crystal & space group & functional & result \\
\hline
Y2Ti5AlSi2 & I4/mmm, no. 139 & DFT (r2SCAN) & largest site-resolved magnetic moment 0.61 Bohr magnetons; magnetisation μ_0M 0.05 T; abs((N_↑ − N_↓)/(N_↑ + N_↓)) at E_F 30 % \\
Bi2MnO6 & P42/mnm, no. 136 & r²SCAN+U & largest site-resolved magnetic moment 3.66 Bohr magnetons; magnetisation μ_0M 0.00 T; abs((N_↑ − N_↓)/(N_↑ + N_↓)) at E_F 0.0 %; energy by which FM order is favored over the best competing order -73 meV per magnetic atom \\